Computed values

- SiOCN glass (H atomic fraction 11%, model stoichiometry Si40O40N18C10H14), one HCl molecule, at one cell's lowest site, centred 3.17 Å from the nearest atom of the undisturbed glass, closest contact H to N 1.87 Å: r²SCAN on r²SCAN+rVV10 geometries (remark: not checked against measurements; the glass is a bond-switching model; for the intact gas, which may also react with the glass) binding energy of the dissolved species in the host (free gas as zero, negative if bound) -0.33 eV
- hexagonal ruthenium metal [P6_3/mmc], B_i diffusion, at the highest saddle for diffusion in three dimensions, B next to 6 Ru: r2SCAN nearest B–Ru separation 1.82 Å, separation of the boron atom from the closest ideal B-neighboring ruthenium lattice site 1.32 Å, jump length of B 2.70 Å
- the gas-phase dissociation InOI⁺ (rearranged) → InI + O⁺: ωB97M-V//ωB97X-D3(BJ) (remark: not checked against measurements) reaction energy for dissociation at 0 K 8.29 eV
- In-Ga-Zn oxide (amorphous, 1:3:2 metal atomic ratio), Ga atom (bonded to 4 O; 3.87 Å from the defect) at interstitial H (charge -1; as H on metal; nearest metals Ga at 1.6 Å, Ga at 2.4 Å, Zn at 2.4 Å, Ga at 2.8 Å and Zn at 2.9 Å): HSE06 on r²SCAN geometries (remark: such values missed their lab check; a learned potential made the glass; usually not the lowest form at this charge; includes a lasting rearrangement of the glass) ⁷¹Ga C_Q 16.3 MHz
- interstitial H at the coincidence interface of C54 TiSi2(001) with Ru(0001), one solute atom per 0.79 nm², matched at 1:3 surface cells, rotated by 29.9°, Ru strained by 2% and 1.4%, with a the shortest axis and c the longest: PBEsol (remark: the same calculation in r2SCAN missed its lab check; an idealized interface, with no sites tried inside the Ru; the conductor would break within itself first) Rice-Wang ΔW_sep per solute, solute retained on the cleaved TiSi2 surface (< 0 embrittling) -0.55 eV
- one oxygen atom introduced into the amorphous Ta4N structure, in one cell, at the most stable site, with nearby atoms Ta 2.02, Ta 2.05, Ta 2.09, Ta 2.14 Å away: r2SCAN (remark: a most stable site has a host atom moved to another place, and a lower one may have been missed; a learned potential made the glass) Bader charge QB of oxygen -1.32 e, est. partial vol. of O 10.4 Å3, Δr_max over all host atoms (found for N) 1.93 Å
- SiH2I2(ads) → SiHI2(ads) + H(ads) on TiSi(210) (Si termination, b < c < a setting): r²SCAN+rVV10//rev-vdW-DF2 (remark: the same calculation in rev-vdW-DF2 missed its lab check; it probably has a faster way to split) ETS − EIS, with the adsorbed reactant as initial state 0.25 eV, apparent activation energy relative to the gas-phase reactant -1.78 eV
- diamond cubic elemental silicon [Fd-3m], substitutional boron atom paired with a substitutional zinc atom, in its lowest form at each charge: r2SCAN (remark: the spin is unsure) transition level ε(0/-) measured from the VBM 0.10 eV, ∂(ε(0/-1) − E_VBM)/∂P 2 meV/GPa, linear pressure coefficient of E_CBM − ε(0/-1) -20 meV/GPa